According to HSE06, Hf substituting for V (site 3 of 3) in Ba2V3O9 (space group P21) (1 in 6) has a calculated gap between the highest occupied and lowest unoccupied levels of 3.474 eV and a net spin magnetic moment per cell of 1 μ_B.

According to r2SCAN, MoInO4 (space group C2/c) has a mean In–neighbor distance (8 nearest neighbors) of 2.312 Å.

According to PBEsol, the (001) surface of In2BiTe (space group Cmcm) (9.2 Å film) has a WF of 4.29 eV.

According to PBEsol, Ge5 S1 Se3 Sn1 Te2 (space group Cm) has a median photon energy of the optical transitions of 1.683 eV and a mixing energy relative to SnGe5Se3Te3 and SnGe5Se3S3 in the Cm structure of 8.208 meV atom⁻¹.